First-principles data

Cd4TeSSe2 (P2/m), 2 + 2 superlattice / GGA-PBE / formation energy: -0.42 eV per atom
orthorhombic TiVSi2 (Immm) / r²SCAN / formation energy: -0.42 eV per atom
PbHfN2 (Ima2) / GGA-PBE (remark: doubtful: it includes the strain energy of another functional's geometry) / formation energy: -0.81 eV per atom
Li2AgSb (F-43m) / r²SCAN / formation energy: -0.53 eV per atom
SrCd2As2 (P-3m1) / GGA-PBE / formation energy: -0.63 eV per atom
tetragonal CuAuAgIn (P4/mmm), 1/1 superlattice / PBE+D4 / formation energy: -0.04 eV per atom
rhombohedral strontium subnitride (R-3m) / GGA-PBEsol / formation energy: -0.64 eV per atom
Ta2NbN3 (P-6) / LDA (remark: doubtful: it includes the strain energy of another functional's geometry) / formation energy: -1.58 eV per atom
RbAgY2F8 (P2/m), 1 + 1 superlattice / SevenNet-l3i5+D3(BJ) (machine-learned potential) / formation energy: -3.43 eV per atom
MoWGe2Si2 (Cmm2), 2 + 2 superlattice / r²SCAN / formation energy: -0.16 eV per atom
ZnCdHg2S4 (Pm), 3 + 3 superlattice / PET-MAD-S 1.6 (machine-learned potential) / formation energy: -0.56 eV per atom
antifluorite sodium selenide (Fm-3m) / PBEsol+D3(BJ) / formation energy: -1.06 eV per atom [expt.: formation enthalpy -332.2 kJ/mol (powder, 298.15 K, aqueous solution calorimetry)]
orthorhombic ScVAl2Sb2 (F222) / LDA / formation energy: -0.20 eV per atom
monoclinic InAlGaN2Sb (Cm), 1/1 superlattice / GGA-PBEsol / formation energy: -0.38 eV per atom
B1 silver chloride / MACE-MPA-0 (machine-learned potential) / formation energy: -0.53 eV per atom [expt.: formation enthalpy -127.1 kJ/mol (298 K)]
chalcopyrite silver aluminum sulfide / GGA-PBEsol / formation energy: -0.76 eV per atom